Calculated properties

compound & symmetry & system & functional & remark & result \\
\hline
Cs$_2$ZnI$_4$ & P2$_1$/m & on the lattice of Cs2CdI4 & PET-MAD-S 1.6+D3(BJ) (machine-learned potential) & - & isotropic shear modulus μ (Hill approximation) 4.36 GPa; aggregate Young's modulus Y (VRH) 10.86 GPa; ν (Hill average) 0.246; v$_L$ (polycrystal) 1.757 km/s; shear sound speed (polycrystalline) 1.020 km/s; θ$_D$ from the mean sound velocity 93.04 K \\
MnIr$_3$O$_8$ & R$\bar{3}$m & - & GAM & doubtful: it includes the strain energy of another functional's geometry & formation energy from the elements -0.48 eV per atom \\
Ba$_2$ZnO$_3$ & Immm & +2% uniaxial strain along [100], other dimensions held & DSH & - & calculated direct band gap 3.211 eV \\
GaAl4Sb2As3 & I-4m2 & - & DSH & - & calculated bandgap energy 1.48 eV \\
CuNiPt$_2$ & P$\bar{1}$ & - & PET-OMat-S (machine-learned potential) & - & lowest Γ-point phonon frequency excluding acoustic modes (imaginary reported as negative) 73.99 1/cm \\
CsNa$_2$TaSe$_3$O & Cm & at 1 GPa & LDA & - & CBM effective mass 1.37 m_e \\
FePt7Si2 & I4/mmm & - & PBEsol & - & atomic volume 14.9 Å³/atom \\
BaSrZrMnO$_6$ & F$\bar{4}$3m & spins parallel & HISS & - & largest atomic spin magnetic moment 2.627 μB \\